Within DFT (r2SCAN), a neutral Cd vacancy in RaCdSbF (P4/nmm) (32-atom cell) is found to have a mean outward shift of the defect site's first shell of neighbours of -0.091 Å and a largest shift of a host atom of 0.161 Å. Within DFT-PBEsol, a neutral Ti-on-Zr antisite (site 3 of 3) in Zr3TiMoC5 (Cm) (30-atom cell) is found to have a mean outward shift of the defect site's first shell of neighbours of -0.073 Å and a largest shift of a host atom of 0.102 Å. Within DFT (r2SCAN), a neutral Zn vacancy in Cd3ZnSe2Te2 (Amm2) (32-atom cell) is found to have a mean outward shift of the defect site's first shell of neighbours of -0.027 Å and a largest shift of a host atom of 0.212 Å. Within r2SCAN+D3(BJ), a neutral Ti-on-Hf antisite in Hf2TiS2Se4 (P-3m1) (36-atom cell) is found to have a mean outward shift of the defect site's first shell of neighbours of -0.071 Å and a largest shift of a host atom of 0.165 Å. Within DFT (r2SCAN), a neutral Ag vacancy in NaAgV2O4F4 (P2/c) (48-atom cell) is found to have a mean outward shift of the defect site's first shell of neighbours of -0.007 Å and a largest shift of a host atom of 0.165 Å. Within DFT (r2SCAN), a neutral Br vacancy in FrCoBr3 (P63/mmc) (30-atom cell) is found to have a mean outward shift of the defect site's first shell of neighbours of 0.328 Å and a largest shift of a host atom of 0.329 Å. A neutral missing cadmium atom (VCd) (site 4 of 4) in Hg3Cd4Se2Te5 (P1, No. 1) (calculated in a cell of 28 atoms) was studied in DFT (r2SCAN), where its mean outward shift of the defect site's first shell of neighbours equals -0.280 Å and its largest shift of a host atom equals 0.331 Å. Within DFT (r2SCAN), a neutral Pd vacancy (site 2 of 3) in Pd3NiGe4 (Pm) (32-atom cell) is found to have a mean outward shift of the defect site's first shell of neighbours of -0.082 Å and a largest shift of a host atom of 0.289 Å. A neutral missing platinum atom (VPt) (site 1 of 3) in SnAl3Pt4La2 (P-4m2, No. 115) (calculated in a cell of 30 atoms) was studied in DFT (r2SCAN), where its mean outward shift of the defect site's first shell of neighbours equals -0.109 Å and its largest shift of a host atom equals 0.153 Å. Within DFT (r2SCAN), a neutral zirconium-on-aluminum antisite (ZrAl) in Al2RhZr6 (P-62m, No. 189) (calculated in a cell of 27 atoms) is found to have a mean outward shift of the defect site's first shell of neighbours of 0.053 Å and a largest shift of a host atom of 0.082 Å. Within DFT (r2SCAN), a neutral nitrogen-on-nickel antisite (NNi) in Ni2W3N (P4132, No. 213) (calculated in a cell of 24 atoms) (remark: doubtful: the result may have an error that comes from the set-up or the analysis) is found to have a mean outward shift of the defect site's first shell of neighbours of 0.021 Å. A neutral missing germanium atom (VGe) (next to 1 Si and 3 Sn) in Si8Ge3Sn5 (P1, No. 1) (calculated in a cell of 32 atoms) was studied in DFT (r2SCAN), where its mean outward shift of the defect site's first shell of neighbours equals -0.346 Å and its largest shift of a host atom equals 0.439 Å.